DFT results

When BaCr₂O₈Pb [I4̄] is calculated with DFT-HSE06, the energy of mixing ΔE_mix (reference states: BaCrO₄ and PbCrO₄, both in space group I41/a) is 6.467 meV per atom.